First-principles data

Formula & Symmetry & Theory & Enthalpy of formation [eV/atom] \\
\hline
C8H18N4O4 & P2_1/c, monoclinic & r2SCAN+rVV10 & -0.12 \\